When Ti2O3(SO4) in No. 180 is calculated with HSE06, the net spin moment is 0.00 μB per atom. When MgIrZn2 in No. 225 is calculated with r2SCAN, the net spin moment is 0.00 μB per atom. We ran r2SCAN on Ba2CaAl3Ge3 in No. 162 and found that its net spin moment is 0.00 μB per atom. When Mn3FeGaSe6 in No. 173 is calculated with r2SCAN, the net spin moment is 0.00 μB per atom.